Simulation summary

When the H3PO4-facilitated rupture of the Si–N linkage SiF2-NH by H2O in a cyclic SiF2NH(SiH2NH)2 cluster model of silicon nitride under aqueous conditions (3 further explicit waters, etchant at 1 mol/L, associative path) is calculated with r²SCAN-D4/SMD//B3LYP-D4 (remark: this method missed its lab check; ωB97M-V's Si-N barriers are far below those from measured etch rates), the Gibbs free energy barrier at 25 °C (largest rise from the reactants or any preceding minimum) is 72.6 kJ mol⁻¹ and the log₁₀(k_TST/s⁻¹) per bond (25 °C, [etchant] = 1 M) is 0.1. We ran ωB97M-V/SMD//B3LYP-D4 on the reaction of HBr with Al(OH)2(H2O)–NHAl(OH)2(H2O) (model compound for AlN) that cleaves the Al–N linkage in aqueous solution (3 further explicit waters, etchant at 1 mol/L, its parts already together, an alternative to the lowest path found, direct path with no adduct) (remark: this method missed its lab check; the metal has fewer neighbors than in many solids, so may react far more easily than its film; the metal may hold too few waters; ωB97M-V's barriers on metals are below measured ones; forms with a further bridge, which can be much lower, were left out) and found that its Gibbs free energy barrier at 25 °C (largest rise from the reactants or any preceding minimum) is 80.0 kJ mol⁻¹.